Hf₃CaRb₂O₈ in R3̄m by DFT (r2SCAN) -> electronic permittivity 3.13, lowest optical vibration at Γ 45 cm⁻¹, highest vibration at Γ, with the longitudinal shift 626 cm⁻¹